Crystal	Symmetry	System	Functional	DOS near EF (about ±0.2 eV) [states/eV per atom]
ZrCoSi	Pnma	(001) surface, 17.6 Å film	r²SCAN	0.752